First-principles data

According to HISS, interstitial C near the interface of SiO2 on 4H-SiC(1-100) (1.1 Å into the amorphous SiO2 from interface 1, bonded to 1 C + 1 O at charge +2, bonded to 1 O at charge -2) (remark: one site in one model; shallow levels aren't counted; includes a wider rearrangement of the stack; its rebonding leaves an atom further out short of a bond) has a q(EF = E_VBM), 4H-SiC of 1 e and a stable charge state at the CBM of 4H-SiC of -1 e.